Calculated properties

Formula & Symmetry & Method & Remark & E_f [eV per atom] & measured \\
\hline
Ga4As & P-43m & MACE-MPA-0 (machine-learned potential) & doubtful: it includes the strain energy of another functional's geometry & 0.16 & - \\
TaNbN2 & P3m1 & r²SCAN & - & -0.90 & - \\
InSb3Se2Te4 & Pm & PBE+D3(BJ) & - & -0.21 & - \\
BaAlGe & P-6m2 & r²SCAN & - & -0.57 & - \\
Fe3Co2Pt & Cmmm & revPBE & doubtful: it includes the strain energy of another functional's geometry & -0.09 & - \\
LaSc4InN6 & C2/m & PBE & doubtful: it includes the strain energy of another functional's geometry & -1.32 & - \\
ZrHfInC & P-6m2 & LAK & doubtful: it includes the strain energy of another functional's geometry & -0.78 & - \\
CoAl2 & P-3m1 & r²SCAN & doubtful: it includes the strain energy of another functional's geometry & -0.18 & - \\
Ga4Al4NP7 & Cm & PBE & - & -0.47 & - \\
Cd5S3Se2 & R3m & PBE & - & -0.62 & - \\
gallium(III) arsenide & P6_3/mmc & RPBE & - & -0.01 & GaAs (zincblende, F-43m): formation enthalpy = -74.1 kJ/mol (298.15 K) \\
CuPd2AuSn2 & P-3m1 & r²SCAN & - & -0.22 & - \\
BaY2Cr2O7 & C2/m & PBE+U & - & -3.18 & - \\
PbTi2SnO6 & P4/mmm & PBE & - & -2.25 & - \\
Re2MoO9 & P4/mmm & PBEsol & doubtful: it includes the strain energy of another functional's geometry & -1.80 & - \\
Li2AgAl & Fm-3m & r²SCAN+rVV10 & - & -0.10 & - \\